Formula & System & Method & Remark & Result \\
\hline
InP (001) contacted by ZrPd3 & - & r²SCAN with HSE06 band edges & this method failed its lab check & n-SBH 0.42 eV; p-SBH 0.92 eV \\
1L-MoSSe (S side down) contacted by NbS2 & - & r²SCAN+rVV10 & - & ideal work of separation (unrelaxed) 0.324 J m-2; vertical separation dz at the interface 3.191 Å; contact work function 6.299 eV; ΔE_vac on adding the sheet -1.095 eV \\
P-3m1 PtSe2(0001) on P63/mmc Ti2AlC(0001) & - & r²SCAN+rVV10 & - & interface separation energy 3.11 J m-2; shortest nearest-neighbor distance across the interface 2.43 Å; interfacial contact potential 0.12 eV \\
Bi2SiO5 (100) [Cmc2_1] covered by Gd2BiO2 (001) [I4/mmm] & - & r²SCAN+rVV10 & this method failed a lab check: work of separation & interface separation energy 3.18 J m-2 \\
largely disordered AlBe/a-ZrO2 interface, with 7 interfacial O atoms per nm² & - & r²SCAN with HSE06 band edges & a learned potential made the glass; doubtful & p-SBH 4.402 eV \\
Ca (100) [Fm-3m] covered by Ba2Nb5O9 (001) [P4/mmm] & - & r²SCAN+rVV10 & - & interface separation energy 1.59 J m-2; shortest nearest-neighbor distance across the interface 2.31 Å; interfacial contact potential 0.26 eV \\
crystalline Tc3Pt/a-HfO2 interface, with 7 interfacial O atoms per nm² & - & r²SCAN & a learned potential made the glass; this method failed its lab check & effective workfunction Φ_eff 5.314 eV \\
AlGaAs2 (001) [P-4m2] [zincblende (100)] covered by SrRuO3 (010) [Pnma] & - & r²SCAN+rVV10 & - & shortest nearest-neighbor distance across the interface 1.83 Å; potential step due to the interface dipole 0.52 eV \\
Sn (100)/wolframite-type InTaO4 (010) interface & - & r²SCAN+rVV10 & - & film–substrate separation 2.23 Å \\
W (110)/Si-terminated W5Si3-type W5Si3 (110) interface & - & r²SCAN+rVV10 & - & work of interfacial separation per unit area 4.36 J m-2; adhesion work (no more than twice the surface energy of the metal) 4.36 J m-2; equilibrium contact angle 83 °; film–substrate separation 1.86 Å \\
ZnS (110) contacted by Sb & - & r²SCAN with HSE06 band edges & this method failed a lab check: a barrier's change between two contacts on one III–V crystal; this method failed a lab check: a barrier's change between two nitrides or other such compounds on Si or Ge & n-SBH 1.39 eV; p-SBH 1.97 eV \\
a-Ge0.9Dy0.1O1.95/4H-SiC interface & - & r²SCAN with hybrid band edges & a learned potential made the glass; 4f levels left out & valence band offset (4H-SiC relative to Ge0.9Dy0.1O1.95) 2.951 eV \\
Cu3Al (001) [Pmmn] on an AgCoO2 (0001) [P6_3/mmc] substrate & - & r²SCAN+rVV10 with HSE06 band edges & this method failed a lab check: a barrier's change between two metals on one substrate & n-SBH 1.51 eV; p-SBH 1.29 eV \\
Pm-3m TiIr3(111) on R-3c AlF3(0001) & - & r²SCAN+rVV10 & this method failed a lab check: work of separation & interface separation energy 1.04 J m-2 \\
I4/mmm VNi3(001) on P4/nmm Ba2OTe(001) & - & r²SCAN+rVV10 & - & shortest nearest-neighbor distance across the interface 2.75 Å; potential step due to the interface dipole 2.32 eV \\
TiZr/a-Al2O3 interface & - & r²SCAN & a learned potential made the glass & electrode work function (WF) after interface cleavage 3.448 eV; work of separation W_sep without relaxation 3.823 J m-2 \\
ZnO (0001) contacted by ScNi2Ga & - & r²SCAN & - & specific interfacial energy -1.35 J m-2 \\
MgAl2Se4 (0001) [R-3m] covered by PtSi (011) [Pnma] & - & r²SCAN+rVV10 & - & shortest nearest-neighbor distance across the interface 2.89 Å; potential step due to the interface dipole 0.92 eV \\
CuPd (110)/rock salt-type NaF (110) interface & - & r²SCAN+rVV10 with HSE06 band edges & - & n-SBH 3.96 eV \\
Ir(001) on Si3N4(10−10) (β-silicon nitride structure) & - & r²SCAN+rVV10 with HSE06 band edges & - & n-SBH 3.69 eV \\
Ge (111) contacted by W & - & r²SCAN & - & specific interfacial energy 1.73 J m-2 \\
Bi_As at the In0.5Al0.5As/In0.5Ga0.5As(001) interface & 1.44×10¹⁴ per cm² & r²SCAN & - & E_seg (relative to bulk In0.5Ga0.5As) 0.01 eV; E_seg (relative to bulk In0.5Al0.5As) -0.18 eV; partitioning energy (bulk In0.5Al0.5As minus bulk In0.5Ga0.5As) 0.19 eV; shift in band alignment of In0.5Al0.5As with respect to In0.5Ga0.5As 0.00 eV \\
Nb3B2 (100) [P4/mbm] covered by NiSi (011) [Pnma] & - & r²SCAN+rVV10 & - & interface separation energy 4.97 J m-2; shortest nearest-neighbor distance across the interface 2.05 Å; interfacial contact potential 1.45 eV \\
crystalline WC on amorphous HfO2 with 7 O/nm² between them & - & r²SCAN & a learned potential made the glass & electrode work function (WF) after interface cleavage 5.643 eV \\